First-principles data

Q: What does r²SCAN give for SrPdAgAs<sub>2</sub> (strontium palladium silver arsenide) (space group No. 129)?
A: The reflectance trough wavelength is 500 nm and the reflectance at the dip is 25 %.

Task: estimate the r²SCAN result for MoRh<sub>2</sub>Zn intermetallic (space group No. 123).
Answer: reflectance trough wavelength 620 nm and reflectance at the dip 59 %

Q: What does r²SCAN give for CaMgAl intermetallic (space group No. 74)?
A: The reflectance trough wavelength is 700 nm and the reflectance at the dip is 66 %.

Task: estimate the r²SCAN result for MgPt<sub>6</sub>Zn intermetallic (space group No. 123).
Answer: reflectance trough wavelength 610 nm and reflectance at the dip 62 %

Q: What does r²SCAN+rVV10 give for Ca6CuN (space group C2/m)?
A: The reflectance trough wavelength is 430 nm and the reflectance at the dip is 27 %.

Q: What does r²SCAN+rVV10 give for In2BiSb (space group P-4m2)?
A: The reflectance trough wavelength is 450 nm and the reflectance at the dip is 36 %.

Task: estimate the r²SCAN result for Sc8P3NS4 (space group R-3m).
Answer: reflectance trough wavelength 670 nm and reflectance at the dip 16 %

Q: What does r²SCAN give for LiSr<sub>3</sub>Cd intermetallic (space group No. 63)?
A: The reflectance trough wavelength is 480 nm and the reflectance at the dip is 39 %.

Task: estimate the r²SCAN result for Sc<sub>5</sub>Ru<sub>4</sub>Ga intermetallic (space group No. 123).
Answer: reflectance trough wavelength 670 nm and reflectance at the dip 39 %

Task: estimate the r²SCAN result for Sc6Mg2C (space group Fm-3m).
Answer: reflectance trough wavelength 520 nm and reflectance at the dip 39 %

Q: What does r²SCAN give for Sr<sub>3</sub>Pt<sub>3</sub>Zn<sub>2</sub> intermetallic (space group No. 63)?
A: The reflectance trough wavelength is 400 nm and the reflectance at the dip is 42 %.

Q: What does r²SCAN give for ScPd<sub>3</sub>Cu<sub>2</sub> intermetallic (space group No. 65)?
A: The reflectance trough wavelength is 410 nm and the reflectance at the dip is 47 %.

Task: estimate the r²SCAN result for Sc<sub>2</sub>AgAu intermetallic (space group No. 225).
Answer: reflectance trough wavelength 530 nm and reflectance at the dip 26 %

Task: estimate the r²SCAN result for Fe<sub>7</sub>Ga intermetallic (space group No. 139).
Answer: reflectance trough wavelength 480 nm and reflectance at the dip 50 %

Task: estimate the r²SCAN+U result for CaCu3Ni4O12 (space group Im-3).
Answer: reflectance trough wavelength 520 nm and reflectance at the dip 26 %

Task: estimate the r²SCAN result for LaGa<sub>2</sub> intermetallic (space group No. 191).
Answer: reflectance trough wavelength 570 nm and reflectance at the dip 42 %